Simulation summary

Q: What does r2SCAN+rVV10 give for SnCuCsS3 (space group I-4m2, no. 119)?
A: The magnetic moment is 0.0 μB/atom.

Q: What does r2SCANh give for Au2In22ZrGe8S44 (space group P-1) (no spin)?
A: The calculated least direct gap is 1.73 eV and the density is 4.59 g/cm³.

Task: estimate the r2SCAN result for Ga4Ni4La4H (space group I-42m, no. 121) (spin polarisation off).
Answer: formation energy -0.6 eV/atom

Q: What does r2SCAN give for a single copper impurity atom in Tc2TaHf (space group Fm-3m, no. 225)?
A: The heat of solution of Cu is 0.08 eV, the heat of solution of Cu at saturation is 0.68 eV, the change of volume by one atom of Cu is -1.0 Å³ and the excess of the heat at saturation over that from the element is 0.60 eV.

Q: What does r2SCAN give for a Mg8Ca3BaN8(10-10) slab (space group P-3m1, no. 164)?
A: The surface energy is 1.1 J/m2.

Task: estimate the r2SCAN result for Ba2ZnO2Te (space group P4/mbm).
Answer: density 5.98 g/cm³, energy above competing phases 45 meV/atom and cohesive energy 4.41 eV/atom

Task: estimate the r2SCAN, from the Fermi surface result for AlNi6Ta4Zr2 (space group R-3m, no. 166).
Answer: mean plasma frequency 2.81 eV

Q: What does the study of doping limits (r2SCAN, against HSE06's band edges) give for CuKSe (space group P6_3/mmc, no. 194)?
A: The p-type doping limit above the valence-band top is -1.26 eV and the n-type doping limit below the conduction-band bottom is 0.88 eV.

Task: estimate the r2SCAN+rVV10 result for the (201) surface of Sr2Mg3Se5 (space group C2/m).
Answer: surface energy 0.5 J/m2

Q: What does r2SCAN give for Zr4O2N3 (space group P6_3/mmc, no. 194)?
A: The density is 6.53 g/cm³, the cohesive energy is 7.11 eV/atom and the states at Fermi level is 0.216 per eV per atom.

Q: What does r2SCAN give for a GaNbTiGe3(10-1) slab (space group C2, no. 5)?
A: The work function is 4.3 eV.

Q: What does HSE06 give for PdCu12Ca3O16 (space group Fmm2, no. 42)?
A: The largest atomic moment is 0.68 μB, the magnetisation is 0.00 T and the lead of parallel spins over the best other order is -41 meV per magnetic atom.

Task: estimate the r2SCANh result for PbLu15W7TcO48 (space group P1).
Answer: calculated band gap 1.8 eV

Task: estimate the r2SCAN result for HfPdBa2O6 (space group Fm-3m, no. 225).
Answer: calculated least direct gap 1.53 eV

Task: estimate the r2SCAN result for Sc2ON (space group Fd-3m, no. 227).
Answer: formation energy -2.8 eV/atom

Task: estimate the r2SCAN result for Ni3GeSi5 (space group Imm2, no. 44).
Answer: shear modulus 56 GPa and Young's modulus 150 GPa

Task: estimate the r2SCAN+U result for iron metagermanate (space group P1, no. 1).
Answer: overpotential of oxygen evolution 1.25 V, free energy of the step from OH to O 2.48 eV and free energy of adsorbed OH 0.23 eV

Task: estimate the r2SCAN+rVV10 result for In11GdGe6Te35Se (space group P1, no. 1).
Answer: calculated band gap 0.8 eV

Q: What does r2SCAN+rVV10 give for PrCsBr4 (space group P4/nbm, no. 125)?
A: The density is 4.67 g/cm³ and the energy above competing phases is 98 meV/atom.

Task: estimate the r2SCAN result for VFeB6 (space group Pmn21).
Answer: formation energy -0.3 eV/atom

Q: What does r2SCAN give for Mg6SeS5 (space group C2/m, no. 12)?
A: The magnetic moment is 0.0 μB/atom.

Task: estimate the RPA on RPBE's orbitals, for r2SCAN's lowest face result for Pd2CuAl (space group I4/mmm).
Answer: surface energy by the RPA 1.82 J/m²

Task: estimate the r2SCAN result for a TaZrC2(10-11) slab (space group P6_3/mmc, no. 194).
Answer: surface energy 2.6 J/m2

Q: What does r2SCAN+rVV10 give for Ga3Zn5MgSb3N12 (space group Pc, no. 7)?
A: The magnetic moment is 0.0 μB/atom.